Calculations on Rb$_2$AgRhCl$_6$(10$\bar{1}$0) surface (space group P$\bar{3}$m1) (12.0 Å thick) with LDA yield an ionization potential (IP) of 5.02 eV.
Calculations on Ir5Rh4Co (space group P4/mmm) with PBEsol yield a DOS near E$_F$ (about ±0.2 eV) of 1.130 states/eV per atom, a spin polarization ratio near the Fermi energy of -4.18 %, a modulus of rigidity (Hill average) of 206.2 GPa, a polycrystalline Young's modulus (Hill) of 513.1 GPa, a second-order elastic constant C$_{11}$ of 634.7 GPa and a second-order elastic constant C$_{12}$ of 144.3 GPa.
Calculations on LaY$_4$Al$_2$(10$\bar{1}$1) surface (space group R$\bar{3}$m) (9.0 Å thick) with PBEsol yield a work function of 2.86 eV.
With PET-OMat-S (machine-learned potential), we obtain for NiAu$_2$Zn(110) surface (space group P4mm) (4.0 Å thick) a surface energy γ of 0.99 J m-2.